Calculations on Al on Si's site next to interstitial H in ZrSiO4 (I41/amd) (charge +1, spin 1/2, about C1 symmetry, nucleus: O with 1 Si at 1.63 Å and 2 Zr at 2.12 to 2.33 Å, 2.85 Å from the atom with the most spin) with r2SCAN on HSE06 geometries yield a Voronoi spin population of the atom of 0.032 electrons. Calculations on the complex formed by a S dopant on an O site and an O self-interstitial in low quartz (SiO$_{2}$) (charge +1, spin 1/2, about C1 symmetry, nucleus: Si with 4 O at 1.58 to 1.69 Å, 2.82 Å from the atom with the most spin) with HSE06 yield a Voronoi spin population of the atom of 0.002 electrons, a local p-channel spin population (PAW-sphere projection) of -0.001 electrons and a d-projected spin magnetization within the atom's PAW sphere of 0.001 electrons. Calculations on the complex formed by an Al dopant on a La site and an O vacancy in A-La$_{2}$O$_{3}$ (charge -1, spin 1/2, on the O site with 4 La at a mean 2.39 Å, about Cs symmetry, nucleus: La with 7 O at 2.36 to 2.83 Å, 3.79 Å from the atom with the most spin, mean of 2 alike) with r2SCAN on HSE06 geometries yield a Voronoi spin population of the atom of 0.028 electrons. Calculations on W on Hf's site next to a vacancy of Hf in monoclinic HfO2 (P21/c) (charge -1, spin 1/2, about C1 symmetry, nucleus: Hf with 7 O at 2.04 to 2.24 Å, 2.22 Å from the atom with the most spin) with PBEsol on HSE06 geometries (remark: this charge is never the stable one) yield a Voronoi spin population of the atom of -0.010 electrons. With HSE06, we obtain for the complex formed by a Hf dopant on a Si site and a Si-on-N antisite defect in beta-Si$_{3}$N$_{4}$ (charge 0, spin 1/2, on the N site with 3 Si at a mean 1.74 Å, about C1 symmetry, nucleus: Hf with 4 N at 2.02 to 2.83 Å, part of the defect, 2.68 Å from the atom with the most spin) a Voronoi spin population of the atom of 0.203 electrons, a local s-channel spin population (PAW-sphere projection) of 0.001 electrons, a local p-channel spin population (PAW-sphere projection) of 0.008 electrons and a d-projected spin magnetization within the atom's PAW sphere of 0.141 electrons. With HSE06, we obtain for a Pd dopant on a Si site in 4H-SiC (4H polytype, charge -2, spin 1, on the hexagonal site of Si, about C3v symmetry, nucleus: Si with 4 C at 1.80 to 1.90 Å, 3.08 Å from the atom with the most spin, mean of 3 alike) (remark: the ground state is unsure) a Voronoi spin population of the atom of 0.009 electrons, a local s-channel spin population (PAW-sphere projection) of 0.002 electrons, a local p-channel spin population (PAW-sphere projection) of 0.003 electrons and a d-projected spin magnetization within the atom's PAW sphere of 0.001 electrons. Calculations on Ga on Al's site next to Mg on Al's site in α-Al2O3 (R-3c) (charge +2, spin 3/2, about C1 symmetry, nucleus: Ga with 6 O at 1.87 to 2.08 Å, part of the defect, 4.92 Å from the atom with the most spin) with r2SCAN on HSE06 geometries yield a Voronoi spin population of the atom of 0.001 electrons. With HSE06, we obtain for the complex formed by a N dopant on a P site and a Si dopant on a Ga site in zinc-blende GaP (F$\bar{4}$3m) (charge 0, spin 1/2, about Cs symmetry, nucleus: Si with 1 N at 1.83 Å and 3 P at 2.32 to 2.33 Å, part of the defect and with the most spin) (remark: probably depends on the cell's size) a Voronoi spin population of the atom of 0.112 electrons, a local s-channel spin population (PAW-sphere projection) of 0.028 electrons, a local p-channel spin population (PAW-sphere projection) of 0.014 electrons and a d-projected spin magnetization within the atom's PAW sphere of 0.007 electrons. Calculations on the complex formed by a Si-on-Hf antisite defect and an Y dopant on a Hf site in hafnon (HfSiO$_{4}$) (charge 0, spin 1/2, about Cs symmetry, nucleus: Hf with 8 O at 2.11 to 2.29 Å, 4.64 Å from the atom with the most spin) with PBEsol on HSE06 geometries (remark: a lower, rearranged state exists) yield a Voronoi spin population of the atom of -0.001 electrons. With HSE06, we obtain for Au on Si's site next to S on Si's site in diamond cubic Si (Fd-3m) (charge +1, spin 1, about C3v symmetry, nucleus: Si with 3 Si at 2.33 to 2.34 Å and 1 Au at 2.40 Å, 2.4 Å from the atom with the most spin, mean of 3 alike) (remark: the ground state is unsure) a Voronoi spin population of the atom of 0.262 electrons, a local s-channel spin population (PAW-sphere projection) of 0.013 electrons, a local p-channel spin population (PAW-sphere projection) of 0.095 electrons and a d-projected spin magnetization within the atom's PAW sphere of 0.004 electrons. With r2SCAN on HSE06 geometries, we obtain for an Ir dopant on a Zr site in baddeleyite (ZrO$_{2}$) (charge +1, spin 1, about C1 symmetry, nucleus: Zr with 7 O at 2.04 to 2.27 Å, 3.21 Å from the atom with the most spin) (remark: the ground state is unsure) a Voronoi spin population of the atom of 0.003 electrons. With DD-PBE0 on HSE06 geometries, we obtain for the complex formed by a Zn dopant on a Sn site and a H interstitial defect in cassiterite (SnO$_{2}$) (charge 0, spin 1/2, about C1 symmetry, nucleus: Sn with 6 O at 2.01 to 2.07 Å, 4.72 Å from the atom with the most spin) a Voronoi spin population of the atom of 0.000 electrons. Calculations on the complex formed by a Ti dopant on a Hf site and an Y dopant on a Hf site in ordered Hf$_{0.5}$Zr$_{0.5}$O$_{2}$ (Pc) (polar orthorhombic phase, Hf and Zr in alternate (001) planes, charge 0, spin 1/2, about C1 symmetry, nucleus: Zr with 7 O at 2.03 to 2.29 Å, 2.27 Å from the atom with the most spin) with r2SCAN on HSE06 geometries (remark: a lower, rearranged state exists) yield a Voronoi spin population of the atom of -0.006 electrons. Calculations on a Ga dopant on a P site in zinc-blende InP (F$\bar{4}$3m) (charge +3, spin 1/2, about Cs symmetry, nucleus: P with 4 In at 2.56 to 2.59 Å, 3.21 Å from the atom with the most spin, mean of 2 alike) with HSE06 (remark: this charge is never the stable one) yield a Voronoi spin population of the atom of 0.086 electrons, a local s-channel spin population (PAW-sphere projection) of 0.006 electrons, a local p-channel spin population (PAW-sphere projection) of 0.044 electrons and a d-projected spin magnetization within the atom's PAW sphere of 0.001 electrons. Calculations on Ti on Ga's site in zinc-blende GaAs (F-43m) (charge 0, spin 1/2, about D2d symmetry, nucleus: Ti with 4 As at 2.51 to 2.52 Å, part of the defect and with the most spin) with HSE06 yield a Voronoi spin population of the atom of 1.000 electrons, a local s-channel spin population (PAW-sphere projection) of 0.010 electrons, a local p-channel spin population (PAW-sphere projection) of 0.005 electrons and a d-projected spin magnetization within the atom's PAW sphere of 0.860 electrons. Calculations on the complex formed by a substitutional Bi atom and the vacancy in diamond-cubic Ge (at the measured lattice, charge 0, spin 1/2, about Cs symmetry, nucleus: Ge with 3 Ge at 2.46 to 2.49 Å, 3.59 Å from the atom with the most spin) with PBEsol on HSE06 geometries (remark: probably depends on the cell's size; sensitive to the k-mesh) yield a Voronoi spin population of the atom of 0.006 electrons. With PBEsol on HSE06 geometries, we obtain for Mn on Si's site in Si2N2O (Cmc21) (charge -1, spin 2, about C1 symmetry, nucleus: Si with 1 O at 1.63 Å and 3 N at 1.68 to 1.73 Å, 2.96 Å from the atom with the most spin) a Voronoi spin population of the atom of 0.014 electrons. Calculations on Ga on Si's site next to interstitial H in zinc-blende SiGe (F-43m) (an ordered alloy, charge -1, spin 1/2, about Cs symmetry, nucleus: Si with 4 Ge at 2.39 to 2.40 Å, 8.23 Å from the atom with the most spin, mean of 2 alike) with r2SCAN on HSE06 geometries (remark: this charge is never the stable one; probably depends on the cell's size) yield a Voronoi spin population of the atom of 0.017 electrons. With PBEsol on HSE06 geometries, we obtain for the complex formed by a Na dopant on a Sr site and a Sc dopant on a Ti site in antiferrodistortive SrTiO$_{3}$ (charge -1, spin 1/2, about C1 symmetry, nucleus: Sc with 6 O at 2.03 to 2.09 Å, part of the defect, 4.32 Å from the atom with the most spin) (remark: this charge is never the stable one; some of the distortion may be the host's own) a Voronoi spin population of the atom of -0.001 electrons. Calculations on Cd on Ga's site in beta-Ga2O3 (C2/m) (charge +1, spin 1, on the Ga site with 6 O at a mean 2.00 Å, about Cs symmetry, nucleus: Cd with 6 O at 2.06 to 2.20 Å, part of the defect, 2.17 Å from the atom with the most spin) with DD-PBE0 on HSE06 geometries yield a Voronoi spin population of the atom of 0.184 electrons. Calculations on the complex formed by a N dopant on an O site and an Y vacancy in cubic Y$_{2}$O$_{3}$ (charge -3, spin 1/2, on the Y site with 6 O at a mean 2.28 Å, about C1 symmetry, nucleus: Y with 1 N at 2.22 Å and 5 O at 2.27 to 2.36 Å, 2.22 Å from the atom with the most spin) with PBEsol on HSE06 geometries yield a Voronoi spin population of the atom of 0.007 electrons. With r2SCAN on HSE06 geometries, we obtain for B on C's site next to interstitial C in C (Fd-3m) (charge 0, spin 1/2, about Cs symmetry, nucleus: C with 3 C at 1.25 to 1.44 Å and 1 B at 1.89 Å, part of the defect, 1.25 Å from the atom with the most spin) a Voronoi spin population of the atom of -0.026 electrons.